{"compound": "CoMn(PO4)2", "space_group": "P21/m", "method": "r2SCAN+U", "volume [Å³/atom]": 11.2}